Computed values

- HgMg3TeSe3 (R3m, rhombohedral): HSE06 (remark: doubtful: it includes the strain energy of another functional's geometry) energy of mixing from HgMg3Se4 and HgMg3Te4 in the P-43m structure 13.90 meV/atom